Task: estimate the ωB97M-V/SMD//B3LYP-D4 with 12 explicit outer waters result for [Ru(OH)4(H2O)2](aq) + C2H8O7P2 ⇌ [Ru(C2H5O7P2)(OH)(H2O)2](aq) + 3 H2O (ligand, in any protonation state: 1-hydroxyethane-1,1-diphosphonate) (remark: not checked against measurements, and ωB97M-V/SMD's mean absolute error on binding constants is 2.5 log units).
Answer: base-10 logarithm of the equilibrium constant at 25 °C 9.5 and standard molar Gibbs energy of reaction at 25 °C -54.0 kJ/mol